harmonic transition-state theory on rev-vdW-DF2 run on HCOOH* → HCOO* + H* on Ru(10-15) precovered with 2.2 tmm nm⁻², 1.35 nm² cell, tmm: trimethylenemethane (remark: this method missed its lab check on clean surfaces' barriers; the layer has a lower arrangement that the search missed; the barrier may be too high, as the path starts above the reactants' lowest state; counts from the reactant's rearranged layer; the top may be too high, as its layer is in a higher form than the reactant's; the search may have missed a lower arrangement of the layer; any barrier to entering the layer is left out) finished: log10 of the reaction probability per collision from the gas (300 °C, if the layer doesn't block it) = 0.0